Computed values

formula & system & method & remark & result \\
\hline
amorphous In-Ga-Zn oxide (In:Ga:Zn = 3:2:1) & In atom (neighbours O at 2.11, 2.20, 2.21, 2.25 and 2.40 Å; H at 1.85 Å; nearest metal Ga at 3.16 Å; 1.85 Å from the defect) at interstitial H (charge -1; as H on metal; nearest metals In at 1.8 Å, In at 1.9 Å, In at 2.7 Å, In at 3.0 Å and Zn at 3.2 Å) & r2SCAN ΔSCF & not checked against measurements; a learned potential made the glass; usually not the lowest form at this charge; without the cell's charged background, about 0.2 eV higher per unit of positive charge & ΔE$_B$(In 3d) with respect to the pristine-film In average -0.16 eV \\
non-crystalline In-Ga oxide of metal composition In:Ga = 1:5 & In atom (with a share of the trapped electrons; neighbours O at 2.11, 2.18, 2.22 and 2.47 Å; nearest metal Ga at 2.68 Å; 3.66 Å from the defect) at interstitial H (charge -1; as a hydroxyl; nearest metals Ga at 2.2 Å, Ga at 2.3 Å, Ga at 2.3 Å, Ga at 2.6 Å and Ga at 2.7 Å) & LAK ΔSCF on r2SCAN geometries & not checked against measurements; a learned potential made the glass; metals trap two of the electrons, and in HSE06 such forms are almost never as stable as charge +1; includes a lasting rearrangement of the glass; without the cell's charged background, about 0.2 eV higher per unit of positive charge & ΔE$_B$(In 3d) with respect to the pristine-film In average -0.38 eV \\
amorphous In-Ga-Zn-O (In:Ga:Zn = 10:1:1) & In atom (with a share of the trapped electrons; neighbours O at 2.15, 2.16 and 2.24 Å; nearest metal In at 2.85 Å; 2.09 Å from the defect) at an O vacancy holding one H (charge -1; as H on metal; the missing O was bonded to 3 In and 1 Zn; nearest metals In at 2.1 Å, In at 2.1 Å, Zn at 2.2 Å, In at 2.6 Å and Zn at 3.7 Å) & r2SCAN ΔSCF & not checked against measurements; a learned potential made the glass; it may ionize in a larger cell; metals trap two of the electrons, and in HSE06 such forms are almost never as stable as charge +1; without the cell's charged background, about 0.2 eV higher per unit of positive charge & ΔE$_B$(In 3d) with respect to the pristine-film In average -0.14 eV \\
non-crystalline In-Zn oxide of metal composition In:Zn = 2:1 & In atom (neighbours O at 2.11, 2.12, 2.13 and 2.25 Å; H at 1.82 Å; nearest metal Zn at 3.19 Å; 1.82 Å from the defect) at an O vacancy holding one H (charge +1; as H on metal; the missing O was bonded to 4 In; nearest metals In at 1.9 Å, In at 2.4 Å, In at 2.4 Å, In at 2.8 Å and Zn at 3.5 Å) & LAK ΔSCF on r2SCAN geometries & not checked against measurements; a learned potential made the glass; without the cell's charged background, about 0.2 eV higher per unit of positive charge & ΔE$_B$(In 3d) with respect to the pristine-film In average -0.05 eV \\
amorphous In-Ga-Zn-O (In:Ga:Zn = 1:4:1) & In atom (neighbours O at 2.04, 2.15, 2.18 and 2.18 Å; H at 1.80 Å; nearest metal Zn at 2.85 Å; 1.8 Å from the defect) at interstitial H (charge -1; as H on metal; nearest metals In at 1.8 Å, Ga at 2.2 Å, Ga at 2.5 Å, Ga at 2.7 Å and In at 2.8 Å) & HSE06 ΔSCF on r2SCAN geometries & not checked against measurements; a learned potential made the glass; usually not the lowest form at this charge; includes a lasting rearrangement of the glass; without the cell's charged background, about 0.2 eV higher per unit of positive charge & ΔE$_B$(In 3d) with respect to the pristine-film In average -0.52 eV \\
non-crystalline In-Zn oxide of metal composition In:Zn = 5:1 & In atom (neighbours O at 2.16, 2.16, 2.24, 2.25 and 2.34 Å; H at 1.87 Å; nearest metal Zn at 3.15 Å; 1.87 Å from the defect) at an O vacancy holding two H (charge 0; as two H on metals; the missing O was bonded to 3 In; nearest metals In at 1.8 Å, In at 2.2 Å, In at 2.3 Å, In at 3.1 Å and In at 3.3 Å) & r2SCAN ΔSCF & not checked against measurements; a learned potential made the glass; includes a lasting rearrangement of the glass & ΔE$_B$(In 3d) with respect to the pristine-film In average 0.19 eV \\
amorphous In-Ga-Zn-O (In:Ga:Zn = 5:1:6) & In atom (with a share of the trapped electrons; neighbours O at 2.05, 2.18 and 2.21 Å; nearest metal In at 2.90 Å; 2.69 Å from the defect) at an O vacancy holding one H (charge -1; as H on metal; the missing O was bonded to 1 In and 2 Zn; nearest metals Zn at 1.9 Å, Zn at 2.0 Å, In at 2.4 Å, In at 2.7 Å and Zn at 2.8 Å) & HSE06 ΔSCF on r2SCAN geometries & not checked against measurements; a learned potential made the glass; metals trap two of the electrons, and in HSE06 such forms are almost never as stable as charge +1; without the cell's charged background, about 0.2 eV higher per unit of positive charge & ΔE$_B$(In 3d) with respect to the pristine-film In average 0.23 eV \\
amorphous In-Ga oxide (In:Ga = 3:1) & In atom (neighbours O at 2.12, 2.12, 2.14, 2.14 and 2.18 Å; nearest metal Ga at 3.27 Å; 2.84 Å from the defect) at interstitial H (charge +1; as a hydroxyl; nearest metals In at 2.4 Å, In at 2.6 Å, Ga at 2.8 Å, In at 2.8 Å and In at 3.0 Å) & LAK ΔSCF on r2SCAN geometries & not checked against measurements; a learned potential made the glass; includes a lasting rearrangement of the glass; without the cell's charged background, about 0.2 eV higher per unit of positive charge & ΔE$_B$(In 3d) with respect to the pristine-film In average 0.03 eV \\
non-crystalline In-Ga oxide of metal composition In:Ga = 1:1 & In atom (with a share of the trapped electrons; neighbours O at 2.11, 2.13 and 2.18 Å; nearest metal Ga at 2.75 Å; 1.49 Å from the defect) at an O vacancy (charge 0; the missing O was bonded to 1 In and 2 Ga; nearest metals In at 1.5 Å, Ga at 1.8 Å, Ga at 2.5 Å, Ga at 3.0 Å and Ga at 3.6 Å) & LAK ΔSCF on r2SCAN geometries & not checked against measurements; a learned potential made the glass & ΔE$_B$(In 3d) with respect to the pristine-film In average -0.11 eV \\
amorphous In-Ga-Zn-O (In:Ga:Zn = 3:1:1) & In atom (neighbours O at 2.14, 2.15, 2.20, 2.20 and 2.31 Å; H at 1.89 Å; nearest metal Zn at 3.05 Å; 1.89 Å from the defect) at interstitial H (charge -1; as H on metal; nearest metals In at 1.9 Å, In at 2.2 Å, Ga at 2.8 Å, Zn at 2.9 Å and In at 2.9 Å) & LAK ΔSCF on r2SCAN geometries & not checked against measurements; a learned potential made the glass; usually not the lowest form at this charge; without the cell's charged background, about 0.2 eV higher per unit of positive charge & ΔE$_B$(In 3d) with respect to the pristine-film In average -0.46 eV \\
non-crystalline In-Ga oxide of metal composition In:Ga = 2:1 & In atom (neighbours O at 2.10, 2.10, 2.12, 2.24 and 2.26 Å; nearest metal Ga at 3.18 Å; 2.59 Å from the defect) at interstitial H (charge +1; as a hydroxyl; nearest metals In at 2.6 Å, In at 2.6 Å, In at 2.8 Å, Ga at 2.8 Å and Ga at 3.0 Å) & LAK ΔSCF on r2SCAN geometries & not checked against measurements; a learned potential made the glass; without the cell's charged background, about 0.2 eV higher per unit of positive charge & ΔE$_B$(In 3d) with respect to the pristine-film In average 0.48 eV \\
amorphous In-Ga-Zn-O (In:Ga:Zn = 2:1:1) & metal with a share of the trapped electrons at interstitial H (charge -1; with two electrons trapped on metals) & r2SCAN ΔSCF & not checked against measurements; a learned potential made the glass; without the cell's charged background, about 0.2 eV higher per unit of positive charge; most sites may ionize in a larger cell; some sites aren't minima in HSE06; most sites include a lasting rearrangement of the glass; most sites are probably less stable than at charge +1 & site-averaged In 3d CLS (45 In sites, site BE minus mean In BE in the defect-free film) -0.39 eV; In 3d binding energy minus its mean value in the defect-free film (minimum over 45 In sites) -0.96 eV; In 3d chemical shift with respect to the average In 3d binding energy in the defect-free film, highest of 45 sites where that atom is indium 0.18 eV; In 3d XPS binding-energy shift from the element's average in the defect-free film (mean over the 10 sites 3-fold coordinated by O) -0.29 eV; In 3d XPS binding-energy shift from the element's average in the defect-free film (mean over the 24 sites 4-fold coordinated by O) -0.39 eV; In 3d XPS binding-energy shift from the element's average in the defect-free film (mean over the 11 sites 5-fold coordinated by O) -0.50 eV \\
amorphous Al2O3 on amorphous In3GaZn2O8 & In atom (bonded to 4 O at 1.99 to 2.23 Å; 2.6 Å from the defect's centre; 7.2 Å into the amorphous In3GaZn2O8 from the other interface) at an O vacancy (charge +2; 5.2 Å into the amorphous In3GaZn2O8 from the interface) in a stack & r2SCAN ΔSCF on HSE06 geometries & atoms' shifts narrowly missed their lab check; one small model of the interface; includes a wider rearrangement of the stack & indium 3d binding energy minus its average over the interior of the amorphous In$_3$GaZn$_2$O$_8$ lacking the defect 0.88 eV \\
amorphous In-Ga-Zn-O (In:Ga:Zn = 4:1:1) & In atom (neighbours O at 2.08, 2.10, 2.14, 2.17 and 2.21 Å; nearest metal Zn at 3.16 Å; 2.41 Å from the defect) at an O vacancy (charge +2; the missing O was bonded to 2 In and 1 Ga; nearest metals Ga at 2.2 Å, In at 2.3 Å, In at 2.4 Å, Zn at 3.0 Å and In at 3.0 Å) & HSE06 ΔSCF on r2SCAN geometries & not checked against measurements; a learned potential made the glass; includes a lasting rearrangement of the glass; without the cell's charged background, about 0.2 eV higher per unit of positive charge & ΔE$_B$(In 3d) with respect to the pristine-film In average 0.33 eV \\